Simulation summary

compound	symmetry	system	functional	remark	result
Re	P63/mmc	in shear on (0001) along [1-100], other stresses relaxed	RPBE	in r2SCAN the structure is unstable, or nearly so, even before it's strained	true shear stress (at 1.4% shear strain) 2.20 GPa; true shear stress (at 3.5% shear strain) 5.44 GPa; true shear stress (at 5.2% shear strain) 7.92 GPa; true shear stress (at 6.1% shear strain) 8.82 GPa; true shear stress (at 7% shear strain) 9.44 GPa; true shear stress (at 8.3% shear strain) 10.1 GPa
hexagonal tungsten carbide (WC)	P6̄m2	WC-type structure, in shear on (10-10) along [0001], other stresses relaxed	r2SCAN meta-GGA	-	true shear stress (at 15.1% shear strain) 34.3 GPa; true shear stress (at 17.5% shear strain) 33.1 GPa
hexagonal cadmium sulfide (CdS)	P6₃mc	wurtzite structure, in shear on (10-10) along [-12-10], other stresses relaxed	r2SCAN meta-GGA	-	true shear stress (at 21% shear strain) 2.51 GPa; true shear stress (at 24.5% shear strain) 2.63 GPa; true shear stress (at 26.3% shear strain) 2.64 GPa; true shear stress (at 28% shear strain) 2.63 GPa; true shear stress (at 29.8% shear strain) 2.57 GPa; true shear stress (at 31.5% shear strain) 2.47 GPa
orthorhombic hafnium disilicide (HfSi₂)	Cmcm	C49 structure, axes c < a < b, in shear on (100) along [001], other stresses relaxed	r2SCAN meta-GGA	-	true shear stress (at 1.4% shear strain) 1.80 GPa; true shear stress (at 3.5% shear strain) 4.45 GPa; true shear stress (at 7% shear strain) 8.62 GPa; true shear stress (at 10.5% shear strain) 12.3 GPa
AlN	P63mc	ordered alloy with Sb on 1 of 8 N sites, wurtzite structure, neutral Al8N7Sb cell of symmetry P3m1, in shear on (10-10) along [-12-10], other stresses relaxed	DFT (PBEsol)	-	true shear stress (at 17.5% shear strain) 8.42 GPa; true shear stress (at 21% shear strain) 9.08 GPa; true shear stress (at 21.9% shear strain) 9.17 GPa; true shear stress (at 22.3% shear strain) 9.12 GPa; true shear stress (at 22.8% shear strain) 8.59 GPa